## reaction MoH2Cp2* → MoH2(cyclo[CCHCHCHCH])(Cp)* + H* on Mo(110) precovered with 11.4 NH per nm², 1.75 nm² cell
rev-vdW-DF2 results
remark: this method missed its lab check on clean surfaces' barriers; the layer rearranges into a higher form than its reference, and a lower one may exist; the barrier may be too low, as DFT didn't follow the whole path; it binds differently on the clean surface
ΔE_a,app (covered − clean), with gas-phase reference states: 4.41 eV

## non-crystalline In-Zn oxide of metal composition In:Zn = 1:3, Zn atom (bonded to 4 O; 3.64 Å from the defect) at an O vacancy holding one H (charge -1; as H on metal; the missing O was bonded to 1 In and 3 Zn; nearest metals Zn at 2.0 Å, Zn at 2.1 Å, Zn at 2.4 Å, In at 2.5 Å and Zn at 3.1 Å)
LAK on r2SCAN geometries results
remark: such values missed their lab check; a learned potential made the glass; it may ionize in a larger cell; metals trap two of the electrons, and in HSE06 such forms are almost never as stable as charge +1; includes a lasting rearrangement of the glass
⁶⁷Zn C_Q: -20.8 MHz

## orthorhombic Ge2 Zr1 (Cmcm), r2SCAN structure, axes c < a < b
PBEsol + Boltzmann transport with a constant mean free path results
remark: the same calculation in r2SCAN missed its lab check; so anisotropic that a polycrystal's value can lie far from the mean
Hall carrier concentration n_H at 295 K (from the magnitude of the mean R_H): 0.306 ×10²² cm⁻³
Hall mobility per nanometre of carrier mean free path (T = 295 K): 8.24 cm² V⁻¹ s⁻¹

## diamond cubic Si (Fd-3m), B on Si's site next to interstitial Cr, charge +1, spin 2, about Cs symmetry
DD-PBE0 on HSE06 geometries results
net spin magnetization summed over all B sites: 0.02 electrons
net spin magnetization summed over all Cr sites: 3.20 electrons
net spin magnetization summed over all Si sites: 0.78 electrons

## Zr6PtSb2 (P-62m), r2SCAN structure
r2SCAN + SOC + Boltzmann transport with a constant mean free path results
remark: the same calculation in r2SCAN missed its lab check; so anisotropic that a polycrystal's value can lie far from the mean
Hall carrier concentration n_H at 295 K (from the magnitude of the mean R_H): 0.875 ×10²² cm⁻³

## short-circuited W(110)/Hf0.5Zr0.5O2(001)/W(110) capacitor with a polar Pca2_1 film, 8 cation planes thick, ordered alloy, bcc W strained to fit the film, abrupt single-domain model, polarization counted from cubic fluorite, with La in place of all the outermost cations and 1/2 O removed for each outermost cation at its top interface, at the bottom electrode
PBEsol with a finer k-mesh on r2SCAN+rVV10 geometries results
remark: the same calculation in r2SCAN+rVV10 missed its lab check; includes any change in the interface's bonding
electron barrier with polarization pointing away from the electrode minus that with it pointing toward the electrode: -0.36 eV

## non-crystalline In-Ga oxide of metal composition In:Ga = 3:1, O atom (bonded to 4 In and 1 Ga at 2.15 to 2.51 Å), defect-free, quenched sample 4
DFT (r2SCAN) results
remark: such values missed their lab check; a learned potential made the glass
nuclear quadrupole coupling constant C_Q of ¹⁷O: 2.13 MHz
electric field gradient asymmetry parameter: 0.26

## beta-Ga2O3, C_O, on the O site with 3 Ga neighbours at a mean 1.87 Å, net spin 0 μB at charge +2 and 1 μB at charge +1, in a metastable form at charge +2
HISS results
remark: one charge is never the lowest (negative U); a lower electronic state was found; such values missed their lab check
emission FWHM at 0 K for electron capture in charge state +2: 0.62 eV

## interstitial-type O defect near the boundary of non-crystalline Al2O3 on non-crystalline InGaZnO4, 1.5 Å into the amorphous InGaZnO4 from interface 1, bonded to 1 O at charge +2, bonded to 1 Al + 1 Ga at charge -2
hybrid DFT (HSE06) results
remark: one site in one model; includes a wider rearrangement of the stack; not converged with the cell's size; its depth differs with its charge; this method missed its lab check
effective correlation energy U_eff at charge state 0: 0.47 eV

## clean Cu(111), reaction RuCp2 → C10H9Ru* + H* (by C-H scission; RuCp2 = bis(cyclopentadienyl)ruthenium) at a full inhibitor layer of acetylacetone (enol) (bound by Hacac → C5H7O2* + ½ H2; 2.7 per nm²), less one molecule per cell,, 1.48 nm² cell
r2SCAN+rVV10 results
remark: the inhibitors move aside, over an unknown barrier
length of the reacting C–H bond in the transition-state structure: 1.69 Å
length of the reacting H–Cu bond in the transition-state structure: 1.65 Å
length of the reacting C–Cu bond in the transition-state structure: 2.00 Å

## isolated Ne atom on suspended monolayer h-BN with one B monovacancy, in its physisorption well
rev-vdW-DF2 on r2SCAN+rVV10 geometries results
net spin magnetisation: 1 μ_B
size of the largest atomic moment that opposes the main one (in its PAW sphere): 0.38 μB
size of the largest atomic moment (in its PAW sphere): 0.52 μB

## interstitial H in amorphous In-Ga-Zn oxide (In:Ga:Zn = 3:2:1), mean over samples
DD-PBE0 + transition-state theory with r2SCAN prefactors results
remark: a learned potential made the glass; the activation energy is too high, to judge by measurements
activation energy of diffusion for the defect in the +1 charge state, 100–400 °C: 1.19 eV

## Ta(CH3)3Cl2* + Al* → Ta(CH3)3Cl* + AlCl* on Al-terminated Al3Ta(110)
harmonic transition-state theory on optB88-vdW//rev-vdW-DF2 results
remark: the same calculation in rev-vdW-DF2 missed its lab check on barriers; the path may rise further; only an estimate, as no saddle converged
log10 of the reverse rate constant in s⁻¹ at 300 °C, per site at unit coverages: 0.8

## CF3 on clean TiN(100), coverage 0.86 per nm², intact
r2SCAN+rVV10 results
surface deformation energy: 0.34 eV
adsorbate distortion energy: 0.96 eV
adsorbate-surface interaction energy relative to the deformed fragments: -4.02 eV
nonlocal correlation contribution to the adsorption energy (dispersion): -0.22 eV
ΔZPE of adsorption: 0.00 eV
highest harmonic wavenumber of the adsorbate: 1124 cm⁻¹

## RhZn (Pm-3m)
DFT (r2SCAN) results
remark: not checked against measurements
S_F, summed over both spins: 41.6 Å⁻²
mean Fermi velocity v_F: 7.98 ×10⁵ m/s
electronic density of states at the Fermi energy, N(E_F): 0.453 states/(eV atom)

## perovskite-phase SrTiO3 with Ba occupying 1 of the Sr sites in 4 formula units, (111) film at -2% biaxial strain, space group Pm
DFT (PBEsol) results
remark: not checked against measurements; for one orientation of the dopants
lowest optical phonon frequency at q = 0 (20-atom cell, no non-analytic correction): 41 cm⁻¹
max. optical phonon freq. at Γ (20-atom cell, no NAC): 840 cm⁻¹

## the gas-phase dissociative ionization e⁻ + RuO2F2 → RuO2F⁺ + F + 2 e⁻
ωB97M-V//ωB97X-D3(BJ) results
remark: not checked against measurements; the double hybrid and the other functionals disagree; a ground state's spin is unsure
E_th (thermochemical, 0 K): 14.03 eV

## anatase TiO2 (I41/amd), Mg_Ti-V_O complex, charge 0, atom: Ti with 5 O at 1.77 to 2.01 Å, 2.2 Å from the defect
PBEsol ΔSCF on r2SCAN geometries results
remark: such values missed their lab check, which had only other elements
Ti 2p XPS chemical shift relative to the defect-free host: -0.38 eV

## a-Si4O5N2, reaction Si-O + H2O → Si-OH + H-O of one molecule with one Si-O bond, at one 1.62 Å bond picked as typical, with the attacked Si bonded to 4 O, and the leaving O to 2 Si at an angle of 128° to the bond, with the molecule beside it, before it reacts
r2SCAN+rVV10 results
remark: a learned potential made the glass
Si(attacked)–O(leaving) distance: 1.62 Å
Si···O separation of the attacked centre and the guest molecule's O: 3.55 Å
separation of the migrating hydrogen from the molecule-derived oxygen: 0.97 Å
distance d(O–H) between the leaving and transferred atoms: 4.09 Å

## cubic Y2O3 (Ia-3), Al on Y's site next to a vacancy of Y, charge -3, C1 symmetry
DFT (r2SCAN) results
mean Al–O distance (defect Al to 2 O neighbours): 1.793 Å
total magnetic moment (spin contribution): 0 μ_B

## elementary step CHCCHCCHCHO* + O* → CHCCHCCHCO* + OH* on Ru(0001)
rev-vdW-DF2 results
r(C···H) of the scissile bond in the transition structure: 1.54 Å
H···O distance in the TS geometry (bond making): 1.41 Å
magnitude of the TS imaginary frequency with the slab atoms held fixed: 1502 cm⁻¹
net adsorbate charge at the transition state from Bader analysis: -2.01 e
ZPE(TS) − ZPE(reactant state): -0.13 eV

## amorphous phase of In-Ga-Zn-O with 1:2:1 cation stoichiometry, In atom (bonded to 5 O; 3.86 Å from the defect) at an O vacancy holding one H (charge -1; as H on metal; the missing O was bonded to 1 In, 1 Ga and 1 Zn; nearest metals In at 2.0 Å, Zn at 2.1 Å, Ga at 2.6 Å, Ga at 3.2 Å and Zn at 3.5 Å)
DFT (r2SCAN) results
remark: not checked against measurements; a learned potential made the glass; metals trap two of the electrons, and in HSE06 such forms are almost never as stable as charge +1; includes a lasting rearrangement of the glass; without the cell's charged background, about 0.2 eV higher per unit of positive charge; with the core hole its sign may differ
initial-state In 1s core-level binding energy shift relative to the In average in the defect-free film: 0.55 eV
initial-state chemical shift of the In 1s XPS binding energy from the same atom's defect-free value: 0.20 eV

## the gas-phase dissociative electron attachment e⁻ + MoMeF5 → MoMeF4 + F⁻
r2SCAN-D4//ωB97X-D3(BJ) results
remark: not checked against measurements
E_th (thermochemical, 0 K): 0.35 eV

## rhombohedral Ga1 In1 O4 Zn1 (R3m), As_Zn, ordered model, charge +3
DFT (PBEsol) results
remark: its small supercell probably lowers the symmetry
on-site spring constant k_min of arsenic in the most compliant direction: 32.6 eV/Å²
on-site force constant of As along the intermediate principal axis: 43.2 eV/Å²
on-site IFC of As (stiffest axis): 43.3 eV/Å²

## α-quartz SiO2, Ge_Si-V_O complex, charge +1, spin 1/2, about C1 symmetry, nucleus: Si with 4 O at 1.58 to 1.81 Å, part of the defect, 4.37 Å from the atom with the most spin
hybrid DFT (HSE06) results
remark: this charge is never the stable one; the isotropic part lacks core polarization
smallest-magnitude principal value of the ²⁹Si hyperfine tensor: -0.36 MHz
intermediate-magnitude principal value of the ²⁹Si hyperfine tensor: 0.41 MHz
largest-magnitude principal component of A(²⁹Si): 0.41 MHz

## *SiH2F2 → *SiH2F + *F over Rh(111)
optB88-vdW//rev-vdW-DF2 results
remark: the same calculation in rev-vdW-DF2 missed its lab check; it probably has a faster way to split; only an estimate, as no saddle converged; a reactant or product has no intact minimum
energy of the activated complex relative to the reactant in the gas phase: -0.26 eV

## N4 Si3, lattice N atom given an initial recoil energy, β-Si3N4 structure, off the threefold axes, bonded to 3 Si, 182-atom cell at 0 K, kicked about 3° off the line of one of its bonds, away from that neighbour, 54° from pointing at a bonded neighbour, 93° from the c axis, on a line that passes 0.2 Å from the N atom 4.2 Å ahead
r2SCAN molecular dynamics results
max. KE of any other atom (E_PKA = 11.9 eV): 1.1 eV
max. KE of any other atom (E_PKA = 14.3 eV): 1.3 eV
max. KE of any other atom (E_PKA = 17.2 eV): 1.4 eV
max. KE of any other atom (E_PKA = 18.8 eV): 1.5 eV
max. KE of any other atom (E_PKA = 20.6 eV): 1.4 eV

## cubic Ta (Im-3m), freestanding (110) thin film (t = 0.7 nm), 3 atomic layers, with 6.5 O atoms/nm² adsorbed in an ordered layer on the top face, 300 K, current along [001]
RPBE on rescaled r2SCAN geometries results
remark: not checked against measurements
G_ball/W (ΔE_F = -0.2 eV): 9.60 G₀/nm
G_ball/W (ΔE_F = -0.1 eV): 9.37 G₀/nm
G_ball/W (ΔE_F = +0.1 eV): 9.83 G₀/nm
G_ball/W (ΔE_F = +0.2 eV): 9.76 G₀/nm

## HfO2:(Al,F) in the polar Pca2₁ phase, 3.12% cation-site Al and 1.56% anion-site F, stress-free, one quasi-random Hf31AlO63F cell
r2SCAN+rVV10 results
Bader charge of Al (average): 2.61 e
Bader charge of Hf (average): 2.73 e
Bader charge of O (average): -1.37 e
Bader charge of F (average): -0.87 e

## gas-phase reaction V(NEtMe)4 → V(NEtMe)3 + NEtMe
ωB97M-V//PBE0-D3(BJ) results
remark: not checked against measurements
bond dissociation energy at 298 K (as an enthalpy): 269.0 kJ mol⁻¹
Gibbs free energy change of the reaction at 298 K and 1 bar: 207 kJ mol⁻¹
Gibbs free energy change of the reaction at 500 K and 1 bar: 165 kJ mol⁻¹
Gibbs free energy change of the reaction at 700 K and 1 bar: 123 kJ mol⁻¹

## cyclo[CH(SiH3)CHCHCHCH] on Si-terminated PtSi(011) (axes b < a < c)
r2SCAN+rVV10//rev-vdW-DF2 results
remark: the same calculation in rev-vdW-DF2 missed its lab check on binding energies
harmonic Gibbs free energy of adsorption at 10 Pa and 200 °C: -0.95 eV
harmonic Gibbs free energy of adsorption at 10 Pa and 300 °C: -0.66 eV
harmonic Gibbs free energy of adsorption at 10 Pa and 400 °C: -0.38 eV

## CCCC* → 2 C2* on Si-terminated NbSi2(10-12)
r2SCAN+rVV10//rev-vdW-DF2 results
remark: the same calculation in rev-vdW-DF2 missed its lab check
reaction barrier measured from the adsorbed reactant: 1.47 eV